DFT results

cubic CdS in F-43m, point defect Hf(Cd); DD-RSH-CAM + a hydrogenic model with r²SCAN's band mass (remark: spin-orbit coupling matters here, and is left out; less sure for a partly filled d or f shell); transition level above valence band (+2/+1) 2.57 eV; transition level below conduction band (+2/+1) 0.11 eV; transition level above valence band (+1/0) 2.65 eV; transition level below conduction band (+1/0) 0.03 eV